Calculated properties

1. alpha-quartz SiO2 [P3221], S on O's site next to a vacancy of Si, charge +1, spin 1/2, about C1 symmetry, nucleus: S with 2 O at 1.57 to 1.59 Å, part of the defect and with the most spin: DD-PBE0 on HSE06 geometries (remark: this charge is never the stable one; the sign means little, as η is near 1) e²Qq/h of ³³S 37.7 MHz
2. monoclinic HfO2 [P21/c], defect pair of O-site N and O-site S, charge 0, spin 1/2, on the O site with 4 Hf at a mean 2.20 Å and the O site with 3 Hf at a mean 2.08 Å, about C1 symmetry, nucleus: S with 5 Hf at 2.43 to 3.07 Å, 1 N at 2.49 Å and 3 O at 2.62 to 2.72 Å, part of the defect, 2.49 Å from the atom with the most spin: DD-PBE0 on HSE06 geometries (remark: this charge is never the stable one) e²Qq/h of ³³S -18.9 MHz, Voronoi atomic spin population ρ 0.380 electrons
3. wurtzite AlN [P63mc], Ge on Al's site next to S on N's site, charge -1, spin 1/2, about Cs symmetry, nucleus: S with 3 Al at 2.18 to 2.20 Å and 1 Ge at 2.52 Å, part of the defect, 2.52 Å from the atom with the most spin: HSE (remark: the sign means little, as η is near 1) e²Qq/h of ³³S 1.09 MHz, asymmetry parameter of the electric-field-gradient (EFG) tensor 1
4. cubic diamond (C), defect pair of a substitutional S impurity and a substitutional S impurity, charge -1, spin 1/2, about Cs symmetry, nucleus: S with 5 C at 1.79 to 1.92 Å and 1 S at 2.35 Å, part of the defect, 2.35 Å from the atom with the most spin: r2SCAN on HSE06 geometries e²Qq/h of ³³S 16.2 MHz, Voronoi atomic spin population ρ 0.014 electrons
5. monoclinic Ga2O3, defect pair of O-site C and O-site S, charge +1, spin 1/2, on the O site with 3 Ga at a mean 1.91 Å and the O site with 3 Ga at a mean 1.91 Å, about C1 symmetry, nucleus: S with 1 C at 1.75 Å and 2 Ga at 2.23 to 2.35 Å, part of the defect, 1.75 Å from the atom with the most spin: PBEsol on HSE06 geometries (remark: this charge is never the stable one) e²Qq/h of ³³S -20.3 MHz, Voronoi atomic spin population ρ 0.138 electrons
6. zincite (ZnO), defect pair of Zn-site Na and O-site S, charge 0, spin 1/2, about C3v symmetry, nucleus: S with 3 Zn at 2.28 Å and 1 Na at 2.60 Å, part of the defect and with the most spin: DD-PBE0 on HSE06 geometries (remark: this charge is never the stable one) e²Qq/h of ³³S -34.2 MHz, Voronoi atomic spin population ρ 0.636 electrons